First-principles data

- Ru(0001), with a full layer of H in fcc hollows, reaction HfCp(NMe2)3 → Hf(NMe2)3* + C5H5* (HfCp(NMe2)3 = (cyclopentadienyl)tris(dimethylamido)hafnium), 1.01 nm² cell: optB88-vdW//r²SCAN+rVV10 (remark: not checked against measurements) reaction energy to the adsorbed products relative to the separated reactants (annealed surface) -0.23 eV